formula; symmetry; functional; result
Ba3(BO3)2; Pnnm; r²SCAN shifted to the HSE06 gap; "direct absorption edge (α = 1 μm⁻¹) 5.13 eV; calculated onset energy in excess of the band gap Eg 0.40 eV; direct absorption edge (α = 10 μm⁻¹) 6.16 eV; α_dir(589 nm) 0.00 per μm; limiting efficiency of a 0.5-micrometre-thick solar cell based on the direct absorption spectrum 0.0 %"
Fe2Ni; P-3m1; DFT-r2SCAN; "interband imaginary permittivity ε″ at 3 eV 14; interband imaginary permittivity ε″ at 5 eV 6.1"
Sc6Ni2Pt; Immm; DFT-r2SCAN; worst-axis ρ0λ 37.6 ×10⁻¹⁶ Ω m²
manganese diboride; Immm; DFT-r2SCAN; density of electronic states at εF 0.17 per eV per atom
ScZrPd6; P4/mmm; DFT-r2SCAN; "Pd–Pd nearest-neighbor distance 2.81 angstrom; dNN(Zr–Pd) 2.81 angstrom; dNN(Sc–Pd) 2.82 angstrom"
Ag2PbBiF8; P-1; DFT-r2SCAN; "size of the spin moment per silver atom with spin-orbit interaction included 0.31 μB; total spin magnetization with SOC 0.98 μB per formula unit"
LaPt9In2; R-3m; DFT-r2SCAN; "5d-projected electron count per La site in the occupied bands 2.0; EF-referenced center of mass of the occupied La 5d partial DOS -3.23 eV; 4f-projected electron count per La site in the occupied bands 0.2; EF-referenced center of mass of the occupied La 4f partial DOS -1.90 eV; 5d-projected electron count per Pt site in the occupied bands 8.9; EF-referenced center of mass of the occupied Pt 5d partial DOS -3.19 eV"
KSi2O3N; P6322; DFT-r2SCAN; "3p-projected electron count per K site in the occupied bands 6.0; VBM-referenced center of mass of the occupied K 3p partial DOS -12.26 eV; 3p-projected electron count per Si site in the occupied bands 1.0; VBM-referenced center of mass of the occupied Si 3p partial DOS -5.55 eV; 2p-projected electron count per O site in the occupied bands 5.2; VBM-referenced center of mass of the occupied O 2p partial DOS -4.38 eV"
Na2Sb4O7; C2/c; DFT-r2SCAN; "Bader volume averaged over Na sites 8.9 Å^3; Bader volume averaged over Sb sites 25.7 Å^3; Bader volume averaged over O sites 16.2 Å^3"
NdCoAsO; P4/nmm; DFT-r2SCAN; "Bader volume averaged over Nd sites 17.4 Å^3; Bader volume averaged over Co sites 13.2 Å^3; Bader volume averaged over As sites 22.6 Å^3; Bader volume averaged over O sites 13.1 Å^3"
Cs2PbUS4; P2/m; r²SCAN+rVV10; "Bader volume averaged over Cs sites 36.9 Å^3; Bader volume averaged over Pb sites 25.3 Å^3; Bader volume averaged over U sites 20.4 Å^3; Bader volume averaged over S sites 31.6 Å^3"
Ba2NiPdO5; Cmc21; r²SCAN+U; spin polarization P of the electric current -11 %
Na3ZnF6; P21/c; DFT-HSE06; calculated smallest valence-to-conduction band separation at the same k-point 1.30 eV
Cr2Ni6Ir; Fmmm; DFT-r2SCAN; "size of the spin moment per chromium atom with spin-orbit interaction included 2.44 μB; size of the spin moment per nickel atom with spin-orbit interaction included 0.30 μB; size of the spin moment per iridium atom with spin-orbit interaction included 0.40 μB"
ScZn4Al; C2/m; DFT-r2SCAN; "Sc-site Vzz -1.01 ×10²¹ V/m²; EFG asymmetry parameter η at the Sc site 0.55; absolute value of eQV_zz/h at the scandium nucleus 5.37 MHz; Sc NQR frequency ν_NQR (highest line) 1.11 MHz; Zn-site Vzz 5.86 ×10²¹ V/m²; EFG asymmetry parameter η at the Zn site 0.19"
TlRa2BiO6; I4/m; DFT-HSE06; "calculated smallest valence-to-conduction band separation at the same k-point 0.19 eV; calculated electronic band gap Eg with SOC included 0.17 eV; calculated Eg^dir (with SOC) 0.17 eV"